{"compound": "hexagonal TaNb₂C₃", "space_group": "No. 187", "method": "SevenNet-l3i5 (machine-learned potential)", "formation energy [eV per atom]": -0.43}
{"compound": "monoclinic InSc₃O₆", "space_group": "No. 8", "method": "PW91", "remark": "doubtful: it includes the strain energy of another functional's geometry", "formation energy [eV per atom]": -3.03}
{"compound": "monoclinic Ti₅Nb₂N₇", "space_group": "No. 12", "system": "C2/m order with 48% unlike pairs", "method": "PBEsol", "remark": "doubtful: it includes the strain energy of another functional's geometry", "formation energy [eV per atom]": -1.74}
{"compound": "MgCd2HgS4", "space_group": "P1", "system": "P1 order with 56% unlike pairs", "method": "r2SCAN", "remark": "doubtful: it includes the strain energy of another functional's geometry", "formation energy [eV per atom]": -0.85}
{"compound": "HfNb3O8", "space_group": "Immm", "method": "r2SCAN", "remark": "doubtful: it includes the strain energy of another functional's geometry", "formation energy [eV per atom]": -3.02}
{"compound": "tetragonal Zr₂HF", "space_group": "No. 115", "method": "r2SCAN", "remark": "doubtful: it includes the strain energy of another functional's geometry", "formation energy [eV per atom]": -1.34}
{"compound": "trigonal CuCo₂Ni", "space_group": "No. 156", "method": "PBE", "remark": "doubtful: it includes the strain energy of another functional's geometry", "formation energy [eV per atom]": 0.05}
{"compound": "YScInN3", "space_group": "P3m1", "method": "LDA", "formation energy [eV per atom]": -1.44}
{"compound": "tetragonal MnFeCo₂", "space_group": "No. 123", "method": "LDA", "remark": "doubtful: it includes the strain energy of another functional's geometry", "formation energy [eV per atom]": 0.13}
{"compound": "triclinic Ge₂Sb₂Te₅", "space_group": "No. 1", "system": "P1 order with 44% unlike pairs", "method": "PBE", "formation energy [eV per atom]": -0.08, "measured": "Ge2Sb2Te5 (layered tetradymite-like, P-3m1): formation enthalpy -96.16 kJ/mol (298 K, silver-saturated, extrapolated from 455-505 K, EMF of galvanic cells)"}
{"compound": "hexagonal RuS₂", "space_group": "No. 194", "method": "PBE+D3(BJ)", "formation energy [eV per atom]": -0.25, "measured": "RuS2 (Pa-3): formation enthalpy -48.1 kcal/mol, or -0.695 eV/atom (298 K)"}
{"compound": "monoclinic W₂V₂Ge₃Si₅", "space_group": "No. 6", "method": "optB88-vdW", "formation energy [eV per atom]": -0.03}
{"compound": "tetragonal Ta₂Rh", "space_group": "No. 140", "method": "PET-OMAD-S (machine-learned potential)", "formation energy [eV per atom]": -0.30}
{"compound": "rhombohedral TiNbN₂", "space_group": "No. 166", "method": "PBEsol", "formation energy [eV per atom]": -1.60}
{"compound": "tetragonal Tl₃BrI₂", "space_group": "No. 123", "method": "PBE", "formation energy [eV per atom]": -0.77}
{"compound": "tetragonal K₂CuCl₄", "space_group": "No. 123", "method": "PBEsol", "remark": "not the ground state", "formation energy [eV per atom]": -1.38, "measured": "K2CuCl4 (phase not stated): formation enthalpy -1104 kJ/mol, or -1.635 eV/atom (single crystal, 298.15 K)"}
{"compound": "tetragonal Cd₂InAsO₂", "space_group": "No. 139", "method": "MACE-MPA-0 (machine-learned potential)", "formation energy [eV per atom]": -0.66}
{"compound": "tetragonal HfSiO₄", "space_group": "No. 115", "method": "PBE", "remark": "doubtful: it includes the strain energy of another functional's geometry", "formation energy [eV per atom]": -2.50, "measured": "HfSiO4 (hafnon (zircon structure), I41/amd): formation enthalpy -2050.6 kJ/mol (298 K, drop solution calorimetry)"}
{"compound": "hexagonal RhCo", "space_group": "No. 187", "method": "vdW-DF", "formation energy [eV per atom]": 0.03}
{"compound": "RbAuTe2", "space_group": "P63/mmc", "method": "r2SCAN", "formation energy [eV per atom]": -0.32}
{"compound": "Ba3Ti2SnO9", "space_group": "Cmmm", "method": "PBE", "formation energy [eV per atom]": -2.76}
{"compound": "rhombohedral MoAg", "space_group": "No. 166", "method": "r2SCAN", "formation energy [eV per atom]": 0.57}
{"compound": "hexagonal AgBSn", "space_group": "No. 194", "method": "PET-OMAD-S (machine-learned potential)", "formation energy [eV per atom]": 0.80}
{"compound": "SnAs2Se4", "system": "sheet", "method": "rev-vdW-DF2", "formation energy [eV per atom]": -0.16}